1. MoPt [Pmma], +1.5% biaxial strain in the (010) plane: MACE-MPA-0 (machine-learned potential) volume 15.5 Å³/atom
2. GaSb, +0.75% biaxial strain in the (110) plane: PBE+D3 volume 29.7 Å³/atom